Simulation summary

compound & symmetry & method & calculated density [g/cm3] & energy relative to competing phases [meV/atom] & cohesive energy E_c [eV atom⁻¹] & density of states at the Fermi level [per eV per atom] \\
\hline
YPd3Bi3 & Cmc21 & r2SCAN+rVV10 & 10.62 & 68 & 4.18 & 0.23 \\